Calculated properties

## BaGeAs$_{2}$O$_{8}$ (C2/m)
DD-r²SCANH with spin-orbit coupling results
theoretical band gap: 7.0 eV

## Bi$_{16}$Al$_{31}$ZrSb$_{16}$ (C2)
r²SCAN+rVV10 results
theoretical band gap: 0.4 eV

## Ir$_{2}$W (Pnma)
r²SCAN results
theoretical band gap: 0.0 eV

## HfTaB2 (Pmmn), no spin
r²SCAN results
theoretical band gap: 0.0 eV

## hexagonal InGaO3 (P63/mmc)
DD-RSH-CAM with spin-orbit coupling results
theoretical band gap: 4.5 eV
measured: InGaO3 (β-Ga2O3 type, C2/m): band gap = 3.3 eV (approximate)

## RuBiO$_{4}$ (P-1)
r²SCAN results
theoretical band gap: 0.5 eV

## Tc$_{3}$NaSb$_{2}$ (C2/m)
r²SCAN results
theoretical band gap: 0.0 eV

## Na2HgSe2 (I4/mmm)
HSE06 results
theoretical band gap: 2.0 eV

## Mg$_{2}$CaSb$_{2}$ (P-3m1)
HSE06 results
theoretical band gap: 1.4 eV

## hydroxyl topaz (Al$_{2}$SiO$_{6}$H$_{2}$) (Pna2$_{1}$)
HSE06 results
theoretical band gap: 7.6 eV

## Rb$_{3}$OCl (Pnma)
HSE06 results
theoretical band gap: 1.9 eV

## CaTiN2 (P4/nmm)
r²SCAN results
theoretical band gap: 1.2 eV

## AlCdCuS$_{3}$ (C222$_{1}$)
HSE06 results
theoretical band gap: 2.4 eV

## Ba$_{2}$Sb$_{3}$ (P2$_{1}$/c)
HSE06 results
theoretical band gap: 0.7 eV

## CdMgS$_{2}$ (P-4m2)
G0W0 with spin-orbit coupling results
theoretical band gap: 3.8 eV

## ZnAg$_{3}$F$_{6}$ (P2$_{1}$/c)
HSE06 results
theoretical band gap: 1.6 eV